First-principles data

At the HSE level, interstitial hydrogen in amorphous InGaZnO4 quenched at 3 K/ps (168-atom sample no. 6) (remark: a learned potential made the glass; the activation energy is too high, to judge by measurements) shows a migration energy for long-range transport measured from the global-minimum site, charge state +1 of 1.61 eV.